FeCo3 (C2/c) by GGA-PBEsol => calculated band-gap energy 0.00 eV
rock-salt SnAs (Fm-3m) by PBE+D3(BJ) => density of states N(E) averaged over approximately EF ± 0.4 eV 0.356 states/eV per atom
nickel monoaluminide (NiAl) (R-3m), Sn_Al, 1 in every 16 substituted by LDA => density of states N(E) averaged over approximately EF ± 0.4 eV 0.489 states/eV per atom
lithium scandium oxide (LiScO2) (I41/amd) by revPBE => calculated largest energy gap near the Fermi level 3.945 eV, calculated energy of the lowest unoccupied state relative to the highest occupied state 3.945 eV
TaNiAl2 (I-4m2) by PET-OMat-S (machine-learned potential) => E_f -0.22 eV/atom
NaZnP (P4/nmm), (100) face, film 10.0 angstroms in thickness by PBE+D3 => ionization potential (IP) 3.60 eV
Ga5As2Sb3 (Imm2), (100) face, film 6.3 angstroms in thickness by r²SCAN => calculated Eg^dir 0.616 eV
InGaSe2 (R3m), sheet, 1 layer by SCAN (remark: doubtful) => CBM depth below vacuum 4.16 eV
In6Te3Se2S (Cm) by PBE+D3(BJ) => crystallographic density Dx 6.175 g/cc, avg. NN distance rNN 2.732 Å, cell parameter a 11.97 Å, cell length b 4.262 Å, unit-cell edge length c 14.15 Å, lattice angle β of the conventional cell 109.9 °
Si2GeSn (P3m1) by GGA-PBE => average volume per atom 24.7 Å³/atom
lanthanum hexaboride (LaB6) (Pm-3m), (111) face, film 7.2 angstroms in thickness by GGA-PBEsol => work function Φ 4.50 eV; vs experiment: work function 2.9 eV (single crystal, (111) face, thermionic and retarding methods)
TaMoGe2Si2 (Amm2) by GGA-PBE => cell parameter a 4.687 Å, cell length b 4.688 Å, unit-cell edge length c 8.220 Å, crystallographic density Dx 8.795 g/cc, avg. NN distance rNN 2.694 Å, average nearest-neighbor distance around Ta (CN = 10) 2.716 Å